With binary-encounter-Bethe (BEB) theory on G0W0 levels//ωB97X-D3(BJ), we obtain for gaseous GeBr2I (name: dibromoiodogermyl radical) (remark: not checked against measurements) an electron energy at which the ionization cross section peaks of 56 eV. With binary-encounter-Bethe (BEB) theory on G0W0 levels//ωB97X-D3(BJ), we obtain for gaseous NF (name: nitrogen monofluoride) (remark: not checked against measurements) an electron energy at which the ionization cross section peaks of 108 eV.